{"formula": "diamond cubic Si", "case": "Te(Si)-Bi(Si) pair, total magnetic moment 0 μB for q = +3 and 1 μB for q = +2", "xc": "r2SCAN", "remark": "one charge is never the lowest (negative U); the pair isn't bound at some charges; one charge would lose its carrier to a band; this method missed its lab check", "(3+/2+) level relative to the valence band maximum [eV]": -0.10, "(3+/2+) level's depth below the conduction band minimum [eV]": 0.88}
{"formula": "beta-Si3N4", "sg": "P63/m", "case": "Al on Si's site next to Mg on Si's site, charge 0, spin 1/2, about C1 symmetry, nucleus: N with 3 Si at 1.72 to 1.74 Å, 2.75 Å from the atom with the most spin, mean of 2 alike", "xc": "HSE06", "site-projected net spin of p character (PAW sphere) [electrons]": 0.021}